Compound & Space group & Theory & Remark & Result \\
\hline
La$_2$Ni$_4$PdGa$_3$ & P-4m2, no. 115 & r2SCAN & - & unscreened plasma frequency 3.91 eV; √⟨v_F²⟩ 3.90 ×10⁵ m/s; bulk resistivity × electron mean free path 13.4 ×10⁻¹⁶ Ω m²; minimum unscreened plasma frequency 3.09 eV; largest principal value of ω$_p$ 4.26 eV; ρλ along the most favorable axis 11.2 ×10⁻¹⁶ Ω m² \\
Ca$_3$Cu$_8$Ag & R3m, no. 160 & r2SCAN & - & number of electrons in occupied 3d states per Cu atom 9.8; occupied Cu 3d band center relative to the Fermi level -3.12 eV; number of electrons in occupied 4d states per Ag atom 9.9; occupied Ag 4d band center relative to the Fermi level -5.00 eV \\
La$_5$IrAg$_2$ & Pbam, no. 55 & r2SCAN & - & electronic density of states N(E$_F$) with SO coupling 1.03 per eV per atom \\
Rb$_2$BO$_3$ & P6$_3$/mmc, no. 194 & r2SCAN shifted to the HSE06 gap & - & calculated absorption onset relative to the band gap 0.11 eV; direct absorption edge (α = 10 μm⁻¹) 2.18 eV; direct contribution to the absorption coefficient at 589 nm 0.00 per μm; ideal PCE at 0.5 μm absorber thickness (direct transitions only) 13.1 % \\
CaIn$_2$Sb$_2$ & R-3m, no. 166 & r2SCAN+rVV10 & - & formation enthalpy -0.57 eV/atom \\
Pa$_2$AsN$_2$ & P-3m1, no. 164 & r2SCAN & - & electronic density of states at the Fermi level N(E$_F$) 0.36 per eV per atom \\
Cs$_2$SrPu$_2$O$_7$ & Aem2, no. 39 & r2SCAN+U & - & energy above the convex hull 21 meV atom⁻¹; density 7.19 g cm⁻³ \\
CaY$_6$Se$_8$ & Fm-3m, no. 225 & r2SCAN+rVV10 & - & wavelength of the dip in reflectivity 560 nm; R at the reflectance dip 5 % \\
orthorhombic Np$_{2}$ScNaO$_{8}$ & #65 & HSE06 & - & calculated smallest valence-to-conduction band separation at the same k-point 3.15 eV \\
Zr$_2$MoPd & P4/mmm, no. 123 & r2SCAN & metallic, and in good metals electrons carry most of the heat & κ$_e$ (Wiedemann–Franz, 300 K) 34 W/m·K; Pugh's ductility index (B/G) 3.29; longitudinal wave velocity 4.96 km s⁻¹; sound velocity v$_T$ (shear mode) 2.30 km s⁻¹; average elastic wave velocity v$_m$ 2.60 km s⁻¹; Debye temperature (Θ$_D$) 292 K; theoretical minimum κ$_L$ 0.76 W/m·K \\
AgGa(SO$_4$)$_2$ & C2/m, no. 12 & r2SCAN & - & C46 -10.7 GPa \\
C9H6N12S4Zn4 & R3m & r2SCAN+rVV10 & - & electron effective mass m* 2.50 m₀ \\
MgHg2Te3 & Cc & r2SCAN+SOC & - & valence-band spin-splitting energy 3 meV; spin-splitting parameter α of the valence band 0.32 eV Å; conduction-band spin splitting 0.00 meV; conduction-band spin-splitting constant α 0.22 eV Å \\
MoCrNiRu & Pmmm, no. 47 & r2SCAN & - & modulus of elasticity in shear 120 GPa; elastic modulus 309 GPa; Poisson's ratio σ 0.28; density 9.89 g cm⁻³; B 232 GPa; universal elastic anisotropy index 1.1 \\
ScHfZn$_2$ & P4/mmm, no. 123 & r2SCAN & - & reflectance at 450 nm 50 %; reflectance at 550 nm 53 %; reflectance at 633 nm 52 %; reflectance at 650 nm 52 % \\
C$_7$H$_3$N$_3$O$_4$ & Pbcn, no. 60 & r2SCAN+rVV10 & - & average QTAIM atomic volume of C 9.6 Å³; average QTAIM atomic volume of H 5.2 Å³; average QTAIM atomic volume of O 15.3 Å³; average QTAIM atomic volume of N 11.0 Å³ \\